Calculated properties

| formula | symmetry | theory | result |
|---|---|---|---|
| PdMn2S4 | No. 227 | DFT (r2SCAN) | mean Bader basin volume (Mn) 9.6 Å³; mean Bader basin volume (Pd) 19.7 Å³; mean Bader basin volume (S) 21.3 Å³ |
| GaZn2Cu | No. 63 | DFT (r2SCAN) | volume 14.4 Å³/atom |